crystal & theory & remark & result \\
\hline
amorphous Mg45Hf31Zr24 oxide & r2SCAN+rVV10 & a learned potential made the glass & c_v (harmonic, 500 K) 0.503 kJ/(kg K); c_v (harmonic, 600 K) 0.520 kJ/(kg K) \\
SiO2-Al2O3-CaO glass (18 mol% CaO and 12.4 mol% Al2O3, balance SiO2) & r2SCAN+rVV10 & a learned potential made the glass & c_v (harmonic, 500 K) 0.955 kJ/(kg K); c_v (harmonic, 600 K) 1.01 kJ/(kg K) \\
glassy Co37Fe30P22Nb11 & r2SCAN & a learned potential made the glass & c_v (harmonic, 500 K) 0.432 kJ/(kg K); c_v (harmonic, 600 K) 0.437 kJ/(kg K) \\
amorphous Si95Al5 oxynitride with 33% N & r2SCAN+rVV10 & a learned potential made the glass & c_v (harmonic, 100 K) 0.218 kJ/(kg K); c_v (harmonic, 150 K) 0.371 kJ/(kg K); c_v (harmonic, 200 K) 0.505 kJ/(kg K); c_v (harmonic, 250 K) 0.620 kJ/(kg K); c_v (harmonic, 300 K) 0.718 kJ/(kg K); c_v (harmonic, 400 K) 0.867 kJ/(kg K) \\
ZrO2/Al2O3-doped SiO2 glass (9.4 mol% ZrO2 and 4.2 mol% Al2O3) & r2SCAN+rVV10 & a learned potential made the glass; the cells have voids & c_v (harmonic, 500 K) 0.899 kJ/(kg K); c_v (harmonic, 600 K) 0.957 kJ/(kg K) \\
amorphous Co60Fe19B16Si5 & r2SCAN & a learned potential made the glass & c_v (harmonic, 500 K) 0.481 kJ/(kg K); c_v (harmonic, 600 K) 0.489 kJ/(kg K) \\
Al0.58La0.42O0.64N0.57 glass & r2SCAN+rVV10 & a learned potential made the glass & c_v (harmonic, 500 K) 0.525 kJ/(kg K); c_v (harmonic, 600 K) 0.545 kJ/(kg K) \\
GeO2/Y2O3-doped SiO2 glass (11.9 mol% GeO2 and 8.1 mol% Y2O3) & r2SCAN+rVV10 & a learned potential made the glass & c_v (harmonic, 100 K) 0.243 kJ/(kg K); c_v (harmonic, 150 K) 0.370 kJ/(kg K); c_v (harmonic, 200 K) 0.474 kJ/(kg K); c_v (harmonic, 250 K) 0.559 kJ/(kg K); c_v (harmonic, 300 K) 0.630 kJ/(kg K); c_v (harmonic, 400 K) 0.736 kJ/(kg K) \\
glassy Fe81B10Co9 & r2SCAN & a learned potential made the glass & c_v (harmonic, 500 K) 0.459 kJ/(kg K); c_v (harmonic, 600 K) 0.465 kJ/(kg K) \\
amorphous As36Ge24Te40 & r2SCAN+rVV10 & a learned potential made the glass & c_v (harmonic, 500 K) 0.257 kJ/(kg K); c_v (harmonic, 600 K) 0.258 kJ/(kg K) \\
Ta2O5-Nb2O5-La2O3 glass (35 mol% Nb2O5 and 15 mol% La2O3, balance Ta2O5) & r2SCAN+rVV10 & a learned potential made the glass & c_v (harmonic, 100 K) 0.152 kJ/(kg K); c_v (harmonic, 150 K) 0.221 kJ/(kg K); c_v (harmonic, 200 K) 0.274 kJ/(kg K); c_v (harmonic, 250 K) 0.314 kJ/(kg K); c_v (harmonic, 300 K) 0.344 kJ/(kg K); c_v (harmonic, 400 K) 0.384 kJ/(kg K) \\
Al2O3-HfO2-Y2O3 glass (33.3 mol% HfO2 and 5.8 mol% Y2O3, balance Al2O3) & r2SCAN+rVV10 & a learned potential made the glass & c_v (harmonic, 500 K) 0.632 kJ/(kg K); c_v (harmonic, 600 K) 0.662 kJ/(kg K) \\
Al2O3-SiO2 glass (37 mol% Al2O3, balance SiO2) & r2SCAN+rVV10 & a learned potential made the glass & c_v (harmonic, 100 K) 0.252 kJ/(kg K); c_v (harmonic, 150 K) 0.414 kJ/(kg K); c_v (harmonic, 200 K) 0.552 kJ/(kg K); c_v (harmonic, 250 K) 0.668 kJ/(kg K); c_v (harmonic, 300 K) 0.763 kJ/(kg K); c_v (harmonic, 400 K) 0.902 kJ/(kg K) \\
glassy Fe67B27Ta6 & r2SCAN & a learned potential made the glass & c_v (harmonic, 100 K) 0.200 kJ/(kg K); c_v (harmonic, 150 K) 0.289 kJ/(kg K); c_v (harmonic, 200 K) 0.345 kJ/(kg K); c_v (harmonic, 250 K) 0.381 kJ/(kg K); c_v (harmonic, 300 K) 0.406 kJ/(kg K); c_v (harmonic, 400 K) 0.435 kJ/(kg K) \\
Ga2O3-GeO2-In2O3-ZnO glass (20.4 mol% Ga2O3, 20.4 mol% In2O3 and 18.3 mol% ZnO, balance GeO2) & r2SCAN+rVV10 & a learned potential made the glass & c_v (harmonic, 100 K) 0.195 kJ/(kg K); c_v (harmonic, 150 K) 0.284 kJ/(kg K); c_v (harmonic, 200 K) 0.352 kJ/(kg K); c_v (harmonic, 250 K) 0.405 kJ/(kg K); c_v (harmonic, 300 K) 0.444 kJ/(kg K); c_v (harmonic, 400 K) 0.496 kJ/(kg K) \\
amorphous Zn74Mg26 oxide & r2SCAN+rVV10 & a learned potential made the glass & c_v (harmonic, 100 K) 0.248 kJ/(kg K); c_v (harmonic, 150 K) 0.362 kJ/(kg K); c_v (harmonic, 200 K) 0.450 kJ/(kg K); c_v (harmonic, 250 K) 0.514 kJ/(kg K); c_v (harmonic, 300 K) 0.558 kJ/(kg K); c_v (harmonic, 400 K) 0.613 kJ/(kg K) \\